DFT-r2SCAN run on NiRuRh2 (Pmmm, No. 47) finished: states at the Fermi level per eV per atom of its element (Ni 3d) = 1.10, states at the Fermi level per eV per atom of its element (Ru 4d) = 1.08, states at the Fermi level per eV per atom of its element (Rh 4d) = 0.88
DFT-r2SCAN run on SrZn6Ga2 (P4/mmm, No. 123) finished: states at the Fermi level per eV per atom of its element (Sr 4d) = 0.37, states at the Fermi level per eV per atom of its element (Zn 3d) = 0.007, states at the Fermi level per eV per atom of its element (Ga 4s) = 0.059, states at the Fermi level per eV per atom of its element (Ga 4p) = 0.34
DFT-r2SCAN run on Mg14NiZn (Amm2, No. 38) finished: states at the Fermi level per eV per atom of its element (Ni 3d) = 0.48, states at the Fermi level per eV per atom of its element (Zn 3d) = 0.004
DFT-r2SCAN run on Mg6InGa5 (Immm, No. 71) finished: states at the Fermi level per eV per atom of its element (In 5s) = 0.090, states at the Fermi level per eV per atom of its element (In 5p) = 0.39, states at the Fermi level per eV per atom of its element (Ga 4s) = 0.087, states at the Fermi level per eV per atom of its element (Ga 4p) = 0.41